DFT results

Crystal	Space group	System	Functional	Remark	Result
Ti₅B₆	Cmmm	Zr_Ti (site 3 of 3), 1 in 20	PBEsol	-	D(E) averaged from about 0.4 eV below to about 0.4 eV above EF 0.499 states/eV per atom
Ba2TaRuO6	P4/mmm	neutral O vacancy (next to 1 Ru and 1 Ta), 30-atom cell	HSE06	-	D(E) averaged from about 0.4 eV below to about 0.4 eV above EF 0.017 states/eV per atom; total magnetic moment per cell 1 Bohr magnetons; highest spin moment of any atom 1.351 Bohr magnetons
Ti6CN2O3	P-1	neutral Ti vacancy (next to 1 C, 2 N and 3 O), 36-atom cell	HSE06	-	D(E) averaged from about 0.4 eV below to about 0.4 eV above EF 0.271 states/eV per atom
AuSn₃Te₄	R3m	V_Te× (site 3 of 4), 32-atom cell	r2SCAN+SOC	-	D(E) averaged from about 0.4 eV below to about 0.4 eV above EF 0.281 states/eV per atom
WAl₁₂	Im3̄	Ti_Al, 2.08% Ti	r2SCAN	-	D(E) averaged from about 0.4 eV below to about 0.4 eV above EF 0.338 states/eV per atom
Ca₂TiNi₃As₄	C222	Pb_As (site 3 of 3), 1 in 12	TASK	doubtful: the average over energy may be far from the value at the Fermi level itself, and can even change the other way	D(E) averaged from about 0.4 eV below to about 0.4 eV above EF 0.404 states/eV per atom
La₂Pt₄AuSn₃	P4̄m2	V_Pt× (site 1 of 3), 30-atom cell	HSE06	-	D(E) averaged from about 0.4 eV below to about 0.4 eV above EF 0.458 states/eV per atom
NbPt₂	Immm	Sb_Nb, 1 in 9	r2SCAN+SOC	-	D(E) averaged from about 0.4 eV below to about 0.4 eV above EF 0.566 states/eV per atom
PuRh₃	Pm3̄m	Sn_Rh, 1 in 24	HSE06	-	D(E) averaged from about 0.4 eV below to about 0.4 eV above EF 0.576 states/eV per atom; spin polarisation in the vicinity of the Fermi level 3.61 %; total magnetic moment per cell 26.91 Bohr magnetons; highest spin moment of any atom 4.146 Bohr magnetons
NbW3CN3	Cm	Bi substituting for W (next to 1 C and 5 N), 1 in 9	r2SCAN	-	D(E) averaged from about 0.4 eV below to about 0.4 eV above EF 0.313 states/eV per atom
TaMo₁₅	Pm3̄m	Ta_Mo× (site 1 of 4), 32-atom cell	HSE03	-	D(E) averaged from about 0.4 eV below to about 0.4 eV above EF 0.444 states/eV per atom
Zn₁₅In	P6̄m2	Au_Zn (site 3 of 5), 1 in 45	PBEsol	-	D(E) averaged from about 0.4 eV below to about 0.4 eV above EF 0.218 states/eV per atom
La3Pt4Ga4	C2/m	Pd substituting for Pt (6-fold site), 1 in 12	optB88-vdW	-	D(E) averaged from about 0.4 eV below to about 0.4 eV above EF 0.502 states/eV per atom
Ba₂Ru₃O₁₀	P1̄	-	r2SCAN-L	-	D(E) averaged from about 0.4 eV below to about 0.4 eV above EF 0.612 states/eV per atom
Ta₂WMoS₈	P3m1	-	HSE06	-	D(E) averaged from about 0.4 eV below to about 0.4 eV above EF 0.276 states/eV per atom
LaAuCu4	F-43m	neutral Cu-on-Au antisite, 24-atom cell	PBEsol	-	D(E) averaged from about 0.4 eV below to about 0.4 eV above EF 0.459 states/eV per atom